scalar-relativistic r2SCAN predicts that a pair of neutral C and Pb atoms in vacuum (lowest electronic state found, unrestricted calculation) has an expectation value of S² (1.1 Å apart) of 0.00, an expectation value of S² (1.2 Å apart) of 0.00, an expectation value of S² (1.3 Å apart) of 0.00, an expectation value of S² (1.4 Å apart) of 0.00, an expectation value of S² (1.5 Å apart) of 0.00 and an expectation value of S² (1.6 Å apart) of 0.00.
DFT-HSE06 gives wurtzite AlN co-doped with Ga (16.7% of cation sites) and Y (16.7% of cation sites) (cell and ions relaxed to zero stress, single Al32Ga8Y8N48 SQS cell) a static permittivity perpendicular to c (at fixed strain) of 9.32 and a static permittivity along c (at fixed strain) of 11.38.
r2SCAN+rVV10 predicts that α-quartz SiO2(0001) with 9.7 OH per nm² before adsorption, all in geminal Si(OH)2 pairs, after taking up 4.2 HCl per nm² (1.44 nm² surface cell) (remark: from a provisional projection) has a mean ICOHP of the intact back bonds to O before the modification (surface Si bonded to 1 Cl of the added atoms) of -8.92 eV and a mean ICOHP of the intact back bonds to O after the modification (surface Si bonded to 1 Cl of the added atoms) of -8.95 eV.
HSE06 (partly with r2SCAN force constants) + T-matrix and Boltzmann transport predicts that Zr on In's site in bixbyite In2O3 (Ia-3) (C2-symmetric In site, charge +1, no free-carrier scattering, 1e20 defects/cm³) (remark: the same calculation in r2SCAN missed its lab check on dopants that give free carriers; the defect's scattering is probably a little low) has a mean phonon-defect scattering rate from the force-constant change alone (0.5 THz) of 0.0025 ns⁻¹, a mean phonon-defect scattering rate from the force-constant change alone (1 THz) of 0.046 ns⁻¹, a mean phonon-defect scattering rate from the force-constant change alone (1.5 THz) of 0.27 ns⁻¹, a mean phonon-defect scattering rate from the force-constant change alone (2 THz) of 1.0 ns⁻¹, a mean phonon-defect scattering rate from the force-constant change alone (3 THz) of 9.8 ns⁻¹ and a mean phonon-defect scattering rate from the force-constant change alone (4 THz) of 15 ns⁻¹.
optB88-vdW//r2SCAN+rVV10 predicts that the reaction Mo(cht)(CO)2* + H2 → Mo(cht)(CO)(H2)* + CO on amorphous Al2O3 with 7.2 OH per nm², carrying the product of Mo(cht)(CO)3 → Mo(cht)(CO)2* + CO (1.11 nm² cell) (remark: not checked against measurements; one patch of a glass that a learned potential made; the ligand could probably leave far faster unaided; the slab has a lower form) has an activation barrier (from the adsorbed state) of 1.87 eV and a transition-state energy (relative to the separated reactants) of 1.70 eV.
r2SCAN+rVV10 predicts that the reaction O-H* + HfCp(OMe)3 → O-Hf(C5H5)(OMe)2* + MeOH (HfCp(OMe)3 = (cyclopentadienyl)trimethoxohafnium) on β-Si3N4(0001) surface with OH and NH densities of 6.0 and 6.0 nm⁻², respectively (1.50 nm² supercell) (remark: the slab has a lower form) has a H-O distance at the transition state (a bond that the reaction forms) of 1.23 Å, a Hf-O distance at the transition state (a bond that the reaction forms) of 2.21 Å, a O-H distance at the transition state (a bond that the reaction breaks) of 1.17 Å, a Hf-O distance at the transition state (a bond that the reaction breaks) of 2.14 Å, a lower bound on the transition state's imaginary frequency of 684 cm-1 and a zero-point correction to the transition-state energy (relative to the separated reactants) of -0.03 eV.
r2SCAN+rVV10 predicts that one triplet O2 molecule in organosilicate glass (SiCOH) with 25% of its bridges as Si-CH2-Si (Si32C16O48H32 model) (remark: not checked against measurements; the glass is a bond-switching model; the search can miss sites where the gas takes an electron or reacts) has a barrier to permeation (highest point of the easiest path through the glass, relative to the free gas, median over 5 cells) of 0.37 eV, a barrier to permeation with zero-point energy (highest point of the easiest path through the glass, relative to the free gas, median over 5 cells) of 0.41 eV, a barrier to diffusion (highest point of the easiest path through the glass, relative to the lowest site, median over 5 cells) of 0.66 eV and a barrier to diffusion with zero-point energy (highest point of the easiest path through the glass, relative to the lowest site, median over 5 cells) of 0.67 eV.
DFT-r2SCAN gives an In atom (bonded to 5 O; to 6 O without the defect; 2.39 Å from the defect) at an O vacancy (charge 0; the missing O was bonded to 3 In; nearest metals In at 1.7 Å, In at 2.1 Å, In at 2.4 Å, Ga at 2.9 Å and Ga at 3.5 Å) in melt-quenched amorphous InGaZnO4 (quench rate 3 K/ps) (remark: such values missed their lab check, which had only other elements; a learned potential made the glass) a quadrupole coupling C_Q of ¹¹⁵In of 389 MHz and a field-gradient asymmetry η of 0.21.
DD-PBE0 on HSE06 geometries gives Vac_Ge–Vac_Ge in diamond-cubic germanium (at the measured lattice, charge -2, spin 1, about C2h symmetry, nucleus: Ge with 4 Ge at 2.45 to 2.51 Å, 4.0 Å from the atom with the most spin, mean of 4 alike) (remark: the ground state is unsure; probably depends on the cell's size) a net spin on the atom (in its Voronoi cell) of 0.026 electrons.
ωB97M-V without VV10//ωB97X-D3(BJ) predicts that gaseous MoCl4I (name: tetrachloroiodomolybdenum) (remark: not checked against measurements) has a mean static electronic polarizability of 21.8 Å³.
harmonic transition-state theory on optB88-vdW//rev-vdW-DF2 predicts that the dissociation of Mo(NH)(OH)Cl2* into Mo(OH)Cl2* and NH* on Mo/N-terminated β-Mo2N(001) (remark: the same calculation in rev-vdW-DF2 missed its lab check on barriers) has a log10 of the backward rate constant in s⁻¹ (300 °C, per site at unit coverages) of 4.2.
r2SCAN+rVV10 gives an O atom (bonded to O, and to Ti of the surface; one of 2 alike) of intact adsorbed O3 on bare TiN(100) surface (adsorbate coverage of 0.86 per nm²) (remark: at best metastable, as a reacted form is lower) a bond length O-O of 1.43 Å, a bond length O-Ti (to the surface) of 1.88 Å and a height above the adsorbate-free surface's top heavy atom of 2.0 Å.
DFT-r2SCAN predicts that cobalt monosilicide (P2_13) (remark: not checked against measurements) has a bulk ballistic conductance per area at 300 K (along [110]) of 0.0659 ×10¹⁵ S/m².
rev-vdW-DF2//r2SCAN+rVV10 predicts that the reaction [S]* + Hf(NMe2)4 → NMe2* + [S]Hf(NMe2)3* (Hf(NMe2)4 = tetrakis(dimethylamido)hafnium) at a full inhibitor layer of benzenethiol (bound by PhSH → C6H5* + S* + ½ H2; 1.9 per nm²) on bare Ru(0001) (1.57 nm² cell) (remark: not checked against measurements; from a constrained structure, not a true saddle) has a transition-state energy (relative to the separated reactants) of 0.97 eV and an activation barrier (from the adsorbed state) of 1.72 eV.
DFT-HSE06 predicts that As_N–F_N in wurtzite gallium nitride (ground-state configuration in each charge state) (remark: its two charges lie on unlike sites or axes; not checked against measurements) has a transition level above the valence band top at a hydrostatic volume change of -1.5% (+2/0) of 2.216 eV, a transition level above the valence band top at a hydrostatic volume change of +1.5% (+2/0) of 2.229 eV, a transition level above the valence band top at -2% biaxial strain in the (001) plane (+2/0) of 2.025 eV, a transition level above the valence band top at +2% biaxial strain in the (001) plane (+2/0) of 2.260 eV, a transition level above the valence band top at -1% strain under uniaxial stress along [100] in the most favourable orientation (+2/0) of 2.109 eV and a transition level above the valence band top at +1% strain under uniaxial stress along [100] in the most favourable orientation (+2/0) of 2.185 eV.
LDA on r2SCAN geometries gives slip by [100] on (001) in TiO2 (P42/mnm) (between atomic planes 1.48 Å apart) (remark: not checked against measurements; the crystal is soft or unstable, so it depends on the cell's height; the crystal came apart on this path, so it's no barrier to slip) a unstable stacking fault energy (relaxed only along the normal) of 3736 mJ/m².
rev-vdW-DF2 gives cyclo[C(CCH2)CCHCHCH] adsorbed on Ni/Si-terminated NiSi(111) a shortest bond from adsorbate C to surface Si of 1.89 Å, a shortest bond from adsorbate C to surface Ni of 2.31 Å and a longest C-C bond length within the adsorbate of 1.54 Å.
DFT-HSE06 predicts that O interstitial in an amorphous In-Zn mixed oxide (In:Zn = 1:3 by moles of metal) (at a site where it rests at charge 0 as a peroxide ion, with O bonded to Zn at 1.95 Å, In at 2.21 Å, and O bonded to Zn at 1.95 Å, Zn at 2.06 Å, Fermi level at the conduction band minimum, against ½O2) (remark: a learned potential made the glass; not checked against measurements, and a related check on crystals missed; one site in one model) has a formation energy (charge 0) of 0.56 eV.
r2SCAN+rVV10 gives the reaction Si(nPr)(OMe)3 → Si(nPr)(OMe)2* + OMe* (Si(nPr)(OMe)3 = trimethoxy(propyl)silane) on bare Mo(110) (1.12 nm² cell) (remark: not checked against measurements) a reaction energy (from the separated reactants to the adsorbed products, with the surface annealed) of -3.01 eV.
CCSD(T)//ωB97X-D3(BJ) predicts that the gas-phase dissociation InH3(OMe2) → InH2(OMe2) + H (remark: not checked against measurements) has a bond dissociation energy at 0 K of 3.15 eV.
HSE06-D3(BJ)//r2SCAN+rVV10 gives the reaction O-H* + HfCl4 → O-HfCl3* + HCl at a full inhibitor layer of acetylacetone (enol) (bound by Hacac + OH* → C5H7O2* + H2O; 3.3 per nm²) on amorphous HfO2 with 6.7 OH per nm² (1.19 nm² cell) (remark: not checked against measurements; one patch of a glass that a learned potential made; the top may be a constrained point on the way into the layer) a transition-state energy (relative to the separated reactants) of -0.21 eV and a shift of the transition-state energy by the inhibitor (inhibited less uninhibited surface, each at its best site) of 1.55 eV.
scalar-relativistic Hartree-Fock predicts that a pair of neutral F and As atoms in vacuum (collision treated classically, repulsive wall only, lowest state found, as a function of relative translational energy) (remark: not checked against measurements) has a momentum-transfer cross section (at 100 eV) of 2.58 Å², a momentum-transfer cross section (at 300 eV) of 1.57 Å², a momentum-transfer cross section (at 1000 eV) of 0.735 Å² and a momentum-transfer cross section (at 3000 eV) of 0.331 Å².
scalar-relativistic LDA predicts that an isolated pair of neutral Mg and Ar atoms (lowest electronic state found, relative to the separate atoms) (remark: not checked against measurements) has an interaction energy (0.9 Å apart) of 92.44 eV, an interaction energy (1 Å apart) of 65.96 eV, an interaction energy (1.1 Å apart) of 46.84 eV, an interaction energy (1.2 Å apart) of 32.60 eV, an interaction energy (1.3 Å apart) of 22.34 eV and an interaction energy (1.4 Å apart) of 15.21 eV.
unimolecular rate theory on ωB97M-V//PBE0-D3(BJ) gives gaseous CH3CH(CH3)NCHCHNH (partial pressure 10 Pa in 100 Pa of N2) (remark: this method missed its lab check on main-group rates; faster routes may be missing) a log10 of an upper bound on the total one-step unimolecular decomposition rate in s⁻¹ (100 °C) of -22.7, a log10 of an upper bound on the total one-step unimolecular decomposition rate in s⁻¹ (200 °C) of -13.8, a log10 of an upper bound on the total one-step unimolecular decomposition rate in s⁻¹ (300 °C) of -8.0, a log10 of an upper bound on the total one-step unimolecular decomposition rate in s⁻¹ (400 °C) of -3.9 and a temperature at which an upper bound on the total one-step unimolecular decomposition rate reaches 0.01 s⁻¹ of 455 °C.